Crystal; Symmetry; Case; Method; Result
NaFeSe2O8; C2/m; -; LDA; maximum local spin moment 3.949 Bohr magnetons
LaTa2Si2C; P4/mmm; -; PET-MAD-S 1.6 (machine-learned potential); volume per atom 17.4 A^3/atom
Ti3Ir4In; P4/mmm; neutral Ti vacancy (site 2 of 3), 32-atom cell, from the pure elements; PBEsol; defect formation energy 2.33 eV
Cr3Si-type Nb3Si; -; cadmium replacing silicon (CdSi), sublattice concentration 1/8; r²SCAN; ΔE_sub 2.32 eV
ordered Ru2Si1.5Ge1.5; C222; -; TPSSh; calculated E_g 0.77 eV
Ga5AlN3P3; Cm; neutral hydrogen interstitial defect (H_i), supercell of 36 atoms; PBEsol; calculated gap between the highest occupied and lowest unoccupied levels 0.000 eV
Mo6GaSi; Pm-3; -; N12; N(E) within ~0.4 eV of E_F 0.486 states/eV per atom
Sr2MgPd4Si3; P-4m2; neutral silicon self-interstitial (Si_i), supercell of 40 atoms; HSE06; N(E) within ~0.4 eV of E_F 0.364 states/eV per atom
ordered HfS0.5Se1.5; -; isolated sheet; HSE06; EA 4.81 eV
tetra-auricupride (AuCu); -; platinum replacing copper (PtCu), sublattice concentration 1/16; PBEsol; ΔE_sub 0.17 eV
Cs2InCl5; I4mm; neutral chlorine vacancy (VCl) (5-fold site), 32-atom host supercell, chemical potentials taken from the elemental phases; PBEsol; defect formation energy 2.68 eV
Pd2PtAl; P4/mmm; -; r²SCAN; "N(E) within ~0.4 eV of E_F 0.699 states/eV per atom; arithmetic mean of the Voigt and Reuss shear moduli 67.16 GPa; isotropic Young's modulus in the Voigt–Reuss–Hill (VRH) scheme 181.6 GPa; excess enthalpy over a mechanical mixture of Pm-3m Pt3Al and Pm-3m Pd3Al -4.906 meV/atom; Poisson's ratio from the Hill-averaged bulk and shear moduli 0.352; polycrystalline longitudinal elastic wave velocity v_l 4.874 km s⁻¹"
Ag2CuSnSe4 (100) surface; I-42m; 8.5 Å thick film; SevenNet-l3i5 (machine-learned potential); surface energy γ 0.39 J/m^2
ikunolite (Bi4S3); -; neutral bismuth vacancy (VBi) (6-fold site), supercell of 28 atoms; r²SCAN+D3(BJ); "avg. 1NN radial relaxation around the defect (+ outward, − inward) 0.180 Å; largest atomic shift in the host crystal 0.418 Å"
NaLi2LaP2; P-3m1; -; r²SCAN+SOC; average electron effective mass 0.48 m0
PtTeSe4; P-1; isolated sheet, 3 monolayers; optB88-vdW; EA 4.94 eV